First-principles data

Within DFT (PBEsol), BaSr2In3Sn3H3 [R3] is found to have an E_f of -0.45 eV/atom.